Simulation summary

RPBE ΔSCF on r2SCAN+rVV10 geometries gives a C atom (in C2H6In; bonded to 3 H and In; one of 2 alike) of reacted InMe3 (split into C2H6In (on Al) and CH3 (on Al)) on uncovered (111) face of aluminum (surface coverage 0.91 nm⁻²) (remark: its lab check passed, but had no case like this; other products may be lower) a core-level C 1s binding energy (from the Fermi level, calibrated to one measured line) of 283.39 eV.
G0W0 from r2SCAN + r2SCAN relaxation energies predicts that Ti_i in wurtzite aluminum nitride [P63mc, hexagonal] (remark: a lower state may be missing; less sure for a partly filled d or f shell; an unsure finite-size correction; the host's gap may be too narrow; not converged with the cell's size; not checked against measurements) has a transition level above valence band (+4/+3) of 1.17 eV.
PBE0-D3(BJ) predicts that the gas-phase reaction Hf(NHiPr)(NMe2)3 → Hf(NMe2)3 + NHiPr has a Hf-N distance to the leaving ligand in the reactant of 2.041 Å, a total Wiberg-Mayer bond order to the leaving ligand of 1.00, a relaxed force constant of the bond that breaks of 290 N/m, a Bader charge on the leaving ligand in the reactant of -0.61 e and an electronic dissociation energy to unrelaxed fragments of 437 kJ/mol.
ωB97M-V//ωB97X-D3(BJ) predicts that the fragmentation of gaseous SiF3O⁺ to SiF3⁺ and a neutral O atom (remark: not checked against measurements) has a dissociation energy at 0 K of 1.39 eV.
LAK on r2SCAN geometries predicts that an O atom (bonded to 2 In and 2 Zn; 3.19 Å from the defect) at an O vacancy holding one H (charge +1; as H on metal; the missing O was bonded to 2 In and 1 Zn; nearest metals Zn at 1.8 Å, In at 2.1 Å, Zn at 2.7 Å, In at 2.7 Å and Zn at 2.9 Å) in amorphous In-Zn-O with In:Zn = 1:3 (remark: such values missed their lab check; a learned potential made the glass; includes a lasting rearrangement of the glass; the sign means little, as η is near 1) has a quadrupole coupling C_Q of ¹⁷O of 1.60 MHz.
r2SCAN meta-GGA gives Si at the Ru(0001)/β-Si3N4(0001) coincidence interface (most stable site, solute coverage 1 atom per 1.58 nm², 25:3 coincidence cell, 30° rotation, Si3N4 strained 2.6% and 2.6%) (remark: an idealized interface, with no sites tried inside the Si3N4) a shortest Si-Ru distance from the solute of 2.50 Å, a shortest Si-N distance from the solute of 3.29 Å, a Bader charge of the Si solute of 0.44 e and a Voronoi volume of the Si solute of 14.8 Å³.
r2SCAN+rVV10 gives an F atom (in F4W; bonded to W, and to Ti of the surface; one of 2 alike) of reacted WF6 (split into F4W (on Si and Ti), F (on Si and Ti) and F (on Ti)) on bare C54-TiSi2(001) (coverage 0.64 per nm²) (remark: the thin slab distorts; the surface is metastable, as it has a lower form; other products may be lower) a bond length F-W of 2.01 Å, a bond length F-Ti (to the surface) of 2.04 Å and a height above the adsorbate-free surface's top heavy atom of 2.1 Å.
r2SCAN+rVV10 predicts that a freestanding anatase-phase (I41/amd) TiO2 nanosheet with (101) faces and 4 cation layers ((2×1) cell, peroxide-type oxygen coverage of 2 added O per 39 Å² on each side) (remark: not checked against measurements) has a surface energy (mean of both faces, relative to the crystal and free O2 at 0 K) of 1.37 J/m2, an energy change from the bare film (per O added as a peroxide, taking up O2, negative if favorable) of 0.636 eV, a magnitude of the difference between its faces' vacuum levels of 0.01 eV and a change in ionisation energy from the bare film (from the bulk band edge, mean of both faces) of -0.06 eV.
RPBE//rev-vdW-DF2 gives the reaction Al(N(CH3)2)2(Cp)* → Al(N(CH3)2)2* + (Cp)* on Al-terminated θ-CuAl2(001) an activation barrier from the adsorbed reactant of 0.77 eV and an energy of the transition state relative to the gas-phase reactant of -0.22 eV.
harmonic transition-state theory on r2SCAN+rVV10//rev-vdW-DF2 predicts that the reaction cyclo[C(CH2CH3)(Si)CHCHCHCH]* → (EtCp)* + Si* on Si-terminated IrSi(011) (axes b < a < c) (remark: the same calculation in rev-vdW-DF2 missed its lab check on barriers) has a log10 of the forward rate constant in s⁻¹ (200 °C) of 8.4, a log10 of the forward rate constant in s⁻¹ (300 °C) of 9.2, a log10 of the forward rate constant in s⁻¹ (400 °C) of 9.8 and a log10 of the backward rate constant in s⁻¹ (300 °C, per site at unit coverages) of 6.5.
r2SCAN+rVV10 predicts that the short-circuited W(110)/Pca2_1-Hf0.5Zr0.5O2(001)/W(110) heterostructure (8 cation planes thick, ordered alloy, bcc W strained to fit the film, abrupt single-domain model, polarization counted from cubic fluorite, with 1 O removed for each outermost cation at its top interface, at the bottom electrode) (remark: this method missed its lab check; includes any change in the interface's bonding) has a change in the electron barrier on polarization switching (pointing away from the electrode minus toward it) of -0.55 eV, a change in the electron barrier on polarization switching (pointing away from the electrode minus toward it, scaled to a thick film) of -0.59 eV and an effective screening length of -0.048 Å.
LAK on r2SCAN geometries predicts that an O atom (bonded to 1 In, 1 Ga and 1 Zn; 3.46 Å from the defect) at interstitial H (charge -1; as H on metal; nearest metals Ga at 1.5 Å, Ga at 3.2 Å and In at 4.0 Å) in low-density amorphous InGaZnO4 (4.75 g/cm³) (remark: such values missed their lab check; a learned potential made the glass; usually not the lowest form at this charge) has a quadrupole coupling C_Q of ¹⁷O of 2.92 MHz.
r2SCAN meta-GGA gives vacant O site in amorphous In–Ga–Zn oxide (In:Ga:Zn = 5:1:6) (Fermi energy at E_C, chemical potential set by ½O2) (remark: a learned potential made the glass; not checked against measurements; some of its traps are shallow in r2SCAN, and may ionise in a larger cell) a standard deviation over sites of the formation energy (charge 0) of 0.39 eV.
DD-PBE0 gives self-localized holes in the peroxide configuration (q = +2) in an amorphous Ga-Zn-O network with 1 Ga to every 1 Zn (on atoms at most a few Å from an O site at the VB maximum, starting Zn–O bond distances 1.90/1.91/1.93 Å) (remark: a learned potential made the glass; not checked against measurements, and a related check on crystals missed; one site in one model) a transition level below conduction band (+2/0) of 2.76 eV and a transition level above valence band (+2/0) of 1.47 eV.
ωB97X-D3(BJ) gives the gas-phase proton-transfer reaction WF6 + HCl → WClF5 + HF a reaction entropy at 298 K and 1 bar of 12.3 J/(mol K) and a zero-point contribution to the reaction enthalpy of 3.7 kJ/mol.
RPBE ΔSCF on r2SCAN+rVV10 geometries gives an O atom (in Cl3OW; bonded to W, and to Ru of the surface) of reacted WOCl4 (split into Cl3OW (on Ru) and Cl (on Ru)) on uncovered (0001) face of ruthenium (surface coverage 0.99 nm⁻²) (remark: not checked against measurements; other products may be lower) a core-level O 1s binding-energy shift (relative to O bonded to W in gaseous WOCl4, after adding the adsorbate-free surface's work function) of -3.48 eV.
HSE06 ΔSCF on r2SCAN+rVV10 geometries gives a surface O atom (bonded to Si, and to Zr of the adsorbate; accepting an H bond from O; 0.6 Å below the adsorbate-free surface's top heavy atom; one of 2 alike) beside the adsorbed product of the step O-H* + O-Zr(C5H5)(NMe2)2* → (O)2Zr(C5H5)(NMe2)* + HNMe2 (earlier: ZrCp(NMe2)3 binds at O-H and loses NMe2 as HNMe2) on amorphous SiO2 with 4.1 OH groups/nm² (surface coverage 0.69 nm⁻²) (remark: its lab check passed, but had no case like this; one small patch, and a learned potential made the glass; the surface is metastable, as it has a lower form; the product may have lower forms) a core-level O 1s binding energy (from the vacuum level of the adsorbate-free surface, calibrated to one measured line) of 536.98 eV and a core-level O 1s binding-energy shift (relative to the substrate's own line) of -1.19 eV.
transition-state theory on rev-vdW-DF2//r2SCAN+rVV10 gives HfCl4 adsorbed on a full inhibitor layer of pentanenitrile (bound by BuCN → C5H8N* + ½ H2; 2.7 per nm²) on clean (110) facet of W (1.48 nm² periodic slab, gas held at 10 Pa) (remark: not checked against measurements; it binds more strongly between the inhibitors; rates may be too high at low temperature; with estimated vibrations) a log10 of the equilibrium fractional coverage by the intact molecule, ignoring reactions (250 °C) of -9.2.
scalar-relativistic r2SCAN predicts that a single gas-phase pair of neutral Ni and Br atoms (lowest electronic state located, positive if the negative end points away from Br) has a dipole moment (1.2 Å apart) of -1.26 D, a dipole moment (1.3 Å apart) of -1.60 D, a dipole moment (1.4 Å apart) of -1.84 D, a dipole moment (1.5 Å apart) of -2.05 D, a dipole moment (1.6 Å apart) of -2.28 D and a dipole moment (1.8 Å apart) of -2.82 D.
r2SCAN meta-GGA gives P on Zn's site in zinc-blende ZnSe [F-43m] a unpaired electrons (charge +3) of 0.0, a unpaired electrons (charge +2) of 1, a unpaired electrons (charge +1) of 0.0, a unpaired electrons (charge 0) of 1, a unpaired electrons (charge -1) of 0.0 and a local moment on the P atom (charge +2, in its PAW sphere) of 0.13 μB.
PBE0-D3(BJ)//ωB97X-D3(BJ) predicts that the gas-phase dissociative ionization e⁻ + Mo(allyl)(CO)2 → Mo(CO)2⁺ + allyl + 2 e⁻ (remark: not checked against measurements; a ground state's spin is unsure) has a thermochemical threshold energy at 0 K of 9.99 eV.
r2SCAN on r2SCAN+rVV10 geometries predicts that Y in place of Hf at the 180° domain wall on (010) in polar orthorhombic (Pca21) Hf0.5Zr0.5O2 (with the tetragonal pattern kept and the polar layers in register, cations ordered in planes that alternate along c, at -2% biaxial strain across the polar axis, charge -1, defect at (0, 0, 0) of the non-polar parent's cell, one defect per 53 Å² of wall) (remark: not checked against measurements; the periodic cell distorts the wall's potential step; a lower state, in which the wall leaves or distant rows reverse, isn't counted; uncorrected for its images' field, which can attract the wall) has a binding energy to the wall (positive if they attract) of 0.333 eV.
CCSD(T)//ωB97X-D3(BJ) gives the gas-phase dissociative ionization e⁻ + Pd(PMe3) → Pd⁺ + PMe3 + 2 e⁻ (remark: not checked against measurements) a thermochemical threshold energy at 0 K of 10.39 eV.
harmonic transition-state theory on r2SCAN+rVV10//rev-vdW-DF2 predicts that loss of one O atom from adsorbed CH3C(O)CHC(C)O to the surface, forming CH3C(O)CHCC* and O*, on Si-terminated CoSi2(111) (remark: the same calculation in rev-vdW-DF2 missed its lab check on barriers; the surface itself rearranges) has a log10 of the forward rate constant in s⁻¹ (200 °C) of 4.2, a log10 of the forward rate constant in s⁻¹ (300 °C) of 5.7, a log10 of the forward rate constant in s⁻¹ (400 °C) of 6.8 and a log10 of the backward rate constant in s⁻¹ (300 °C, per site at unit coverages) of 8.0.
r2SCAN+rVV10//rev-vdW-DF2 predicts that MoAl12 [Im-3, cubic] has a harmonic enthalpy of formation at 298 K of -0.106 eV/atom.
DD-RSH-CAM predicts that Co_In in ordered In0.125Al0.875N [Cm, monoclinic] (ordered alloy) (remark: less sure for a partly filled d or f shell; this method missed its lab check) has a transition level above valence band (+1/0) of 0.46 eV, a transition level below conduction band (+1/0) of 4.77 eV, a transition level above valence band (0/-1) of 2.46 eV and a transition level below conduction band (0/-1) of 2.76 eV.
RPBE on rescaled rev-vdW-DF2 geometries gives H migration (outward) at Mo3Si(110) (Si termination) (from the preferred subsurface site in the top 2.15 Å to the preferred adsorption site, at 1.5 H atoms per nm²) (remark: not checked against measurements) an overall barrier (without zero-point energy) of 0.13 eV.
r2SCAN+rVV10//rev-vdW-DF2 predicts that Rh(CH2CHCH2)(CO)2_ad → Rh(CH2CCH2)(CO)2_ad + H_ad on RhSi(011) (MnP-type, Si-terminated, axes b < a < c) (remark: the same calculation in rev-vdW-DF2 missed its lab check; the barrier may be too low, as DFT didn't follow the whole path) has an activation barrier from the adsorbed reactant of 1.97 eV and an energy of the transition state relative to the gas-phase reactant of -1.18 eV.
r2SCAN+rVV10 predicts that Hf0.5Zr0.5O2 (polar orthorhombic Pca2₁) doped with Sc on 6.25% of the cation sublattice and charge-balanced by vacancies on 1.56% of O sites (biaxially strained (-3%) (111) film, single Hf15Zr15Sc2O63 SQS, coherent polarization reversal, O-crossing path through Pbcm (cation planes traversed)) (remark: this method missed its lab check; real films switch at far lower fields) has an intrinsic coercive field from the path's steepest slope (forward) of 16.4 MV/cm and an intrinsic coercive field from the path's steepest slope (backward) of 15.1 MV/cm.
scalar-relativistic Hartree-Fock gives an isolated pair of neutral Zn and Lu atoms (lowest electronic state found, relative to the separate atoms) (remark: not checked against measurements) an interaction energy (2.4 Å apart) of 1.132 eV, an interaction energy (2.6 Å apart) of 0.454 eV and an interaction energy (2.8 Å apart) of 0.118 eV.
ωB97M-V//r2SCAN+rVV10 with a CCSD(T) cluster correction gives the reaction B2H6(g) → BH3* + BH3(g) (dissociative adsorption; one BH3 stays on the C atom) at the two atoms of one dimer (bare Si and bare C) on 2×1-reconstructed Si(001), otherwise H-terminated (periodic surface cell, 2.36 nm²) (remark: r2SCAN+rVV10 missed its lab check on barriers; the saddle covers only part of the step) an activation barrier (from the adsorbed state) of 0.24 eV, a transition-state energy (relative to the separated reactants) of 0.03 eV and an overall barrier (largest rise from any state to a later one, desorption included) of 0.43 eV.
r2SCAN+rVV10 gives a freestanding (001)-oriented HfO2 thin film 6 cation layers thick, cut from the ferroelectric orthorhombic Pca2_1 phase (polar axis [001], (1×2) surface cell of 52 Å² with 1 × (OH⁻ adsorbed on the P+ surface, H⁺ on the P− surface)) (remark: not checked against measurements) an effective coordination number in cation layer 1 (counted from the polarization's positive face) of 5.2, an effective coordination number in cation layer 2 (counted from the polarization's positive face) of 6.7, an effective coordination number in cation layer 3 (counted from the polarization's positive face) of 6.4, an effective coordination number in cation layer 4 (counted from the polarization's positive face) of 6.5, an effective coordination number in cation layer 5 (counted from the polarization's positive face) of 6.5 and an effective coordination number in cation layer 6 (counted from the polarization's positive face) of 5.3.